First-principles data

Formula  Symmetry  Case  Method  Remark  γ_surf [J m⁻²]
(100) SrMgPd2Ga surface  I-4m2  8.4 Å thin film  PET-OMat-S (machine-learned potential)  -  0.76
(11-20) PtNiF2 surface  R-3m  8.4 Å thin film  mBEEF  doubtful: it includes the strain energy of another functional's geometry  0.43